Simulation summary

With HISS, we obtain for an O vacancy near the interface of GeO2 on Ge(001) (5.1 Å into the amorphous GeO2 from interface 2, total charge 0, reaction: Ge-Ge + a free H atom → Ge• + H-Ge, or a bridge of H) (remark: one path at one site in one model; not checked against measurements) an Ea,rev of 2.40 eV.

With HSE06-D3(BJ)//r2SCAN+rVV10 with a CCSD(T) cluster correction, we obtain for the etch step (*O)SiF3 + HF(g) + NH3(g) → *OH + NH3(g) + SiF4(g) (HF breaking the last Si-O back bond, with NH3 as the proton's relay) on (101)-oriented α-cristobalite SiO2 with 4.9 single surface silanol groups per square nanometer (simulation box with 1.63 nm² in-plane area) (remark: r2SCAN+rVV10 missed its lab check on barriers; a barrierless path may exist; a higher saddle may lie on the way; a lower path may exist; the saddle covers only a later part of the step; the saddle covers only part of the step) a reverse energy barrier ΔE‡ relative to an intermediate of 0.47 eV.